DFT results

amorphous HfO$_2$ film surface with an areal OH density of 6.7/nm², (cyclopentadienyl)trimethoxohafnium adsorbed on a full inhibitor layer of bis(dimethylamino)dimethylsilane (bound by SiMe2(NMe2)2 + H* → SiC4H12N* + C2H7N; 1.7 per nm²), less one molecule per cell,, 1.19 nm² of surface per supercell
functional: r2SCAN+rVV10
remark: one patch of a glass that a learned potential made
shortest distance from the molecule's O to the surface's Hf: 2.28 angstrom
shortest distance from the molecule's Hf to the surface's O: 2.21 angstrom
height of the precursor's Hf relative to the undisturbed layer's topmost non-H atom: -2.6 angstrom
net molecular charge in the adsorbed state (Bader partitioning): 0.00 e